formula; symmetry; method; mass per unit volume [g/cm³]; mean nearest-neighbour (NN) spacing [Å]; lattice parameter a [Å]; unit cell dimension b [Å]; c-axis length [Å]; ∠(a, c) of the conventional cell [deg]
Al₅P₂As₂Sb; C2; r²SCAN; 3.380; 2.422; 12.70; 5.693; 8.984; 134.9